Computed values

Compound & Method & Remark & Result \\
\hline
Mg-doped Ti(0001) (one substitutional Mg in the topmost layer) & rev-vdW-DF2 & magnetic, but relaxed without spin; run without spin, though it may be magnetic & height h of Mg above the top atoms of the bare surface 0.53 Å; displacement Δr of Mg from its nominal lattice site 0.53 Å; minimum Mg–Ti interatomic distance 3.03 Å; Mg Bader charge 0.87 e; max. host atom displacement 0.15 Å \\
Mg_Cu defect 4.1 Å below the Cu(111) surface & rev-vdW-DF2 & - & height h of Mg above the top atoms of the bare surface -4.10 Å; displacement Δr of Mg from its nominal lattice site 0.04 Å; minimum Mg–Cu interatomic distance 2.58 Å; Mg Bader charge 1.50 e; max. host atom displacement 0.09 Å \\
Mg substituting for one Ta atom at a depth of 0.8 Å in Si-terminated TaSi$_2$(10-12) & rev-vdW-DF2 & - & height h of Mg above the top atoms of the bare surface -0.23 Å; displacement Δr of Mg from its nominal lattice site 0.57 Å; minimum Mg–Si interatomic distance 2.71 Å; minimum Mg–Ta interatomic distance 3.25 Å; Mg Bader charge 1.44 e; max. host atom displacement 0.89 Å \\
Mg in place of one Al atom in the top plane of the Al/Ir-terminated IrAl(110) surface & rev-vdW-DF2 & - & height h of Mg above the top atoms of the bare surface 0.29 Å; displacement Δr of Mg from its nominal lattice site 0.29 Å; minimum Mg–Ir interatomic distance 2.73 Å; minimum Mg–Al interatomic distance 2.99 Å; Mg Bader charge 1.47 e; max. host atom displacement 0.08 Å \\